| crystal | space group | functional | average distance from the Hf site to its 9 nearest neighbors [Å] |
|---|---|---|---|
| HfV2Te4 | Cm | DFT (r2SCAN) | 3.099 |